First-principles data

When Ge3Te2Se [P3m1, #156] is calculated with r2SCAN+D4, averaged at 300 K, the average hole effective mass is 0.35 mₑ. When ordered Ge0.5Si0.5O2 [P-421m, #113] is calculated with r2SCAN, averaged at 300 K, the average hole effective mass is 3.63 mₑ. We ran r2SCAN, averaged at 300 K on Sr3Zn2In4P6 [R-3m, #166] and found that its average hole effective mass is 0.257 mₑ. We ran a calculation of effective masses (r2SCAN on HSE06's structure, without spin-orbit coupling) on LiMgGaTeO6 [R3, #146] and found that its average hole effective mass is 4.75 mₑ, its electron effective mass for density of states calculations is 0.44 mₑ, its smallest principal value of the conduction-band effective mass tensor is 0.39 mₑ, its CB to CB+1 separation ΔE at the CBM k-point is 4.76 eV, its DOS effective mass md* for holes is 12.01 mₑ and its hole effective mass in the lightest direction is 3.13 mₑ.